Computed values

Compound  Theory  Transition-state entropy at 298 K and 1 bar (relative to the separated reactants, triplet path) [J/(mol K)]  Zero-point contribution to the transition-state enthalpy (relative to the separated reactants, triplet path) [kJ/mol]
gas-phase oxidative addition CuCp + SiH4 → CuH(SiH3)Cp  ωB97X-D3(BJ)  -95.1  -5.3